Simulation summary

monoclinic zirconium dioxide, hydrogen-niobium pair (Hᵢ–Nb_Zr) by r2SCAN meta-GGA → trap level E_t − E_v (2+/1+) 3.03 eV, trap level E_t − E_v (1+/0) 2.69 eV, trap level E_t − E_v (0/1−) 3.58 eV, trap level E_t − E_v (1−/2−) 4.07 eV